{"formula": "Sr2TiTaO6", "sg": "P-1, triclinic", "xc": "r²SCAN+U", "magnetization M [μB per atom]": 0.00}
{"formula": "TiIrAl3", "sg": "Pm-3m, cubic", "xc": "r2SCAN meta-GGA", "magnetization M [μB per atom]": 0.00}
{"formula": "Sr6Ca2Co3Fe5O24", "sg": "P2, monoclinic", "xc": "r²SCAN+U", "magnetization M [μB per atom]": 0.72}
{"formula": "UNb2O6", "sg": "C2/m", "xc": "r²SCAN+U", "magnetization M [μB per atom]": 0.00}
{"formula": "CeGd2TaO7", "sg": "Cmcm, orthorhombic", "xc": "r²SCAN+U", "magnetization M [μB per atom]": 0.00}
{"formula": "Ta3W(PO4)6", "sg": "R3, rhombohedral", "xc": "r²SCAN+U", "magnetization M [μB per atom]": 0.09}
{"formula": "antiperovskite Fe3SnC", "xc": "r2SCAN meta-GGA", "magnetization M [μB per atom]": 0.00}
{"formula": "FrFe2Cl8", "sg": "C2/m, monoclinic", "xc": "r²SCAN+U+rVV10", "magnetization M [μB per atom]": 0.00}